Computed values

r2SCAN+rVV10 predicts that SiH2(NHtBu)2 adsorbed on 4H-SiC(0001), with one H on each top Si atom (coverage 0.64 per nm², intact) has a closest-contact distance between adsorbate H and surface H atoms not bonded to each other of 2.29 Å.